## SrCaS2 (I41/amd)
r²SCAN results
remark: doubtful
electron effective mass: 0.42 m0

## Y3Sc2 (C2/c, No. 15)
PET-MAD-S 1.6 (machine-learned potential) results
lowest ω_opt(Γ) (< 0 if imaginary): 73.37 1/cm

## RbLaSe2 (11-20) (R-3m, No. 166), 8.8 Å thin film
HSE results
mean nearest-neighbour distance: 3.025 Å
height difference between the highest and lowest nuclei in the film: 6.909 Å
minimum nearest-neighbour distance: 2.847 Å

## aragonite calcium carbonate (001) (Pnma, No. 62), 7.9 Å thin film
GGA-PBEsol results
γ_surf: 0.63 J/m^2
measured: CaCO3 (R-3c): surface energy = 0.23 J/m² (experimental)

## CrPt2 (Fmmm), neutral Pt vacancy, 36-atom cell, Cr-rich
GGA-PBEsol results
remark: doubtful: it relaxed to a cell whose proportions differ from the given one's by over 8%
E_form: 2.03 eV

## ferroelectric lithium tantalate (R3c, No. 161), selenium dopant on an oxygen site (Se_O), substitution level 1/24
optB86b-vdW results
remark: doubtful: it includes the strain energy of another functional's geometry
substitution energy E_sub: 5.89 eV

## Ga8As5Sb3 (Pmm2, No. 25), neutral gallium vacancy (V_Ga) (site 3 of 6), relative to the pure elements, supercell of 32 atoms
HSE results
remark: doubtful: it includes the strain energy of another functional's geometry
E_form: 3.71 eV

## CdSbI (P2_1/m, No. 11), two-dimensional crystal, number of layers: 1
rVV10 results
remark: doubtful: the gap is so narrow that the bands may be inverted
harmonic average of the effective mass of holes over crystal directions: 0.165 m0